{"formula": "OZn", "case": "(Va_{Zn} + Sn_{Zn}) complex, charge 0", "xc": "r2SCAN meta-GGA", "Bader partial charge q on one zinc atom lying 3.5 Å from the defect center [e]": 1.28, "Bader partial charge q on one zinc atom lying 4.1 Å from the defect center [e]": 1.27, "Bader partial charge q on one zinc atom lying 4.2 Å from the defect center [e]": 1.27, "Bader partial charge q on one oxygen atom lying 4.3 Å from the defect center [e]": -1.26, "mean QTAIM charge q(Zn) of 2 atoms 4.3 Å from the centre of the defect [e]": 1.27}